Crystal	Case	Theory	Remark	a_iso(⁹¹Zr) [MHz]
m-O₂Zr	Sc_Zr defect, charge 0, spin 1/2, about C1 symmetry, nucleus: Zr with 7 O at 2.04 to 2.24 Å, 2.17 Å from the atom with the most spin	DD-PBE0 on HSE06 geometries	a lower, rearranged state exists; the isotropic part is numerically unsure by about 3 MHz; the isotropic part lacks core polarization	10.4